PBEsol ΔSCF on r²SCAN geometries predicts that a N substitutional on O neighboring a C substitutional on O in m-hafnium oxide (charge +1, on the O site with 3 Hf at 2.04 to 2.14 Å, atom: Hf with 5 O at 2.10 to 2.16 Å, 1 N at 2.12 Å and 1 C at 2.31 Å, 2.1 Å from the defect) (remark: such values missed their lab check, which had only other elements; the frozen core may make Hf's shifts 10 to 20% too large) has a change in hafnium 4f binding energy from its perfect-crystal value of -0.35 eV.
PBEsol ΔSCF on r²SCAN geometries predicts that a Hf atom (bonded to 5 O at 1.96 to 2.29 Å, 1 H at 2.07 Å and 1 N at 2.29 Å; bonded to the added H; 2.5 Å into the monoclinic HfO2(010) from the electrode's outer plane) at interstitial H (1.7 Å into the monoclinic HfO2(010) from the electrode's outer plane) in a stack of monoclinic HfO2(010) between TiN(001) electrodes (remark: atoms' shifts narrowly missed their lab check; one small model of the interface; the stack has a lower, rebuilt form; includes a wider rearrangement of the stack; atoms move off their sites; without the defect, a final state screened by an electron from the metal, up to 1 eV under the poorly screened one; a final state screened by an electron from the metal, up to 1 eV under the poorly screened one; the frozen core made Hf's shifts 21% too large in test molecules) has a Hf 4f core-level shift relative to the same atom in the defect-free structure of 0.60 eV, an initial-state component of the Hf 4f CLS vs. the same atom in the defect-free cell of 0.56 eV and a ΔEB^final(Hf 4f), screening term only, vs. the same atom without the defect of 0.04 eV.
r²SCAN ΔSCF on HSE06 geometries predicts that a Hf atom (bonded to 6 O at 2.08 to 2.76 Å and 1 Al at 3.09 Å; 2.1 Å from the defect's centre; 0.4 Å into the amorphous HfO2 from the interface) at an O vacancy (charge -2; 0.5 Å into the amorphous Al2O3 from the interface) in a stack of a-HfO2/a-Al2O3 stack (remark: atoms' shifts narrowly missed their lab check; one small model of the interface; the frozen core made Hf's shifts 21% too large in test molecules) has a Hf 4f CLS vs. mean BE inside defect-free a-HfO2 of -1.34 eV.
HSE06 ΔSCF on r²SCAN geometries gives a F substitutional on O neighboring an Al substitutional on Zr in ordered Hf0.5Zr0.5O2 (space group #7) (polar orthorhombic phase, Hf and Zr in alternate (001) planes, charge 0, on the O site with 2 Zr at 2.04 to 2.16 Å and 1 Hf at 2.13 Å, atom: Hf with 6 O at 2.01 to 2.19 Å and 1 F at 2.39 Å, 2.4 Å from the defect) (remark: such values missed their lab check, which had only other elements; the frozen core may make Hf's shifts 10 to 20% too large) a change in hafnium 4f binding energy from its perfect-crystal value of 0.26 eV.
r²SCAN ΔSCF on HSE06 geometries predicts that a Hf atom (bonded to 7 O at 1.92 to 2.77 Å; 3.2 Å from the defect's centre; 0.6 Å into the monoclinic HfO2 from the interface) at interstitial H (charge -1; 1.2 Å into the monoclinic HfO2 from the interface) in a stack of layer of (001)-oriented m-HfO2 with an amorphous SiO2 underlayer (remark: atoms' shifts narrowly missed their lab check; one small model of the interface; the frozen core made Hf's shifts 21% too large in test molecules) has a Hf 4f core-level shift relative to the same atom in the defect-free structure of -0.33 eV.
r²SCAN ΔSCF on HSE06 geometries predicts that a Hf atom (bonded to 6 O at 2.05 to 2.10 Å; 2.2 Å from the defect's centre; 4.1 Å into the orthorhombic Hf0.5Zr0.5O2 from the interface) at an O vacancy (charge +2; 5.7 Å into the orthorhombic Hf0.5Zr0.5O2 from the interface) in a stack of o-Hf0.5Zr0.5O2(100)/a-SiO2 heterostructure (remark: atoms' shifts narrowly missed their lab check; one small model of the interface; the alloy is an ordered stand-in; atoms move off their sites; the defect has rebonded away from its first site; the frozen core made Hf's shifts 21% too large in test molecules) has a core-level Hf 4f binding-energy shift (relative to the mean line inside the orthorhombic Hf0.5Zr0.5O2 without the defect) of 0.23 eV.